crystal	case	theory	remark	initial-state Ga 1s binding energy relative to the average for gallium in the defect-free film [eV]	Ga 1s BE shift (initial state only, same atom, defective minus pristine) [eV]
amorphous InGaZnO4	Ga atom (bonded to 4 O; 3.49 Å from the defect) at interstitial H (charge +1; as a hydroxyl; nearest metals Ga at 2.4 Å, Ga at 2.6 Å, In at 2.7 Å, In at 2.8 Å and In at 2.8 Å)	r²SCAN	not checked against measurements; a learned potential made the glass; without the cell's charged background, about 0.2 eV higher per unit of positive charge; with the core hole its sign may differ	0.00	0.18